According to vdW-DF3-opt2, a neutral Mg vacancy in BaMg2Bi2 (space group I4/mmm) (45-atom cell, from the pure elements) (remark: doubtful: it includes the strain energy of another functional's geometry) has a ΔE_f of 1.27 eV.
According to r²SCAN, the Pt3W (100) surface (space group Pmmn) (d_slab = 4.5 Å) has a theoretical energy gap of 0.00 eV.
According to GGA-PBEsol, the SnSi2Ge3 (100) surface (space group C2/m) (slab thickness 17.2 Å, H-passivated) has a surface energy referenced to the bulk and molecular H2 of 0.469 J/m^2.
At the HSEsol level, the Pt2CoRh (11-20) surface (space group R-3m) (d_slab = 4.0 Å) (remark: doubtful) shows a vacuum work function of 4.53 eV.
At the r²SCAN level, the (010) surface of TiNbRu3Al (space group Amm2) (6.4 Å film) shows a density of states within about 0.2 eV of the Fermi energy of 0.607 states/eV per atom.
At the HISS level, the Sc2YN3 (100) surface (space group Pmmn) (d_slab = 6.5 Å) shows a theoretical energy gap of 2.32 eV.
According to MACE-MPA-0 (machine-learned potential), the PtIr5 (100) surface (space group Cmmm) (d_slab = 7.7 Å) has a surface energy γ of 2.64 J/m^2.
At the GGA-PBEsol level, Pb incorporated on the Mg sublattice in Mg3Ba4 (space group Cmmm) (site fraction 1/12) shows a density of states within about 0.4 eV of the Fermi energy of 1.251 states/eV per atom.
According to rev-vdW-DF2, a sheet of Sb4SeTe5 (space group P2/m) (1 layer) has an E_vac − E_VBM of 5.13 eV.
According to r²SCAN, Pd incorporated on the Cu sublattice in GaCuAuSc (space group F-43m) (site fraction 1/8) has a density of states within about 0.4 eV of the Fermi energy of 0.365 states/eV per atom.
According to r2SCAN+SOC, a neutral B interstitial in YPd3AuB (space group P-31m) (36-atom cell) has a density of states within about 0.4 eV of the Fermi energy of 0.377 states/eV per atom.
At the vdW-DF3-opt1 level, I substituting for Te in Pt2Te (space group P63/mmc) (1 in 8) shows a density of states within about 0.4 eV of the Fermi energy of 0.491 states/eV per atom.
At the LDA level, Zn incorporated on the Pd sublattice (11-fold site) in Pd2P (space group P31m) (site fraction 1/18) shows a density of states within about 0.4 eV of the Fermi energy of 0.521 states/eV per atom.
At the rSCAN level, neutral interstitial Rb in Mg4RbSb3 (space group R-3m) (32 atoms per supercell, pure elements as reference) (remark: doubtful: it includes the strain energy of another functional's geometry) shows a ΔE_f of 1.88 eV.
At the GGA-PBEsol level, a neutral Rh vacancy (14-fold site) in MgMn2Rh3 (space group P4/mmm) (24-atom cell, from the pure elements) shows a ΔE_f of 2.46 eV.
At the r²SCAN level, Cd2Cs2OSe2 (space group P-1) shows a theoretical energy gap of 1.97 eV.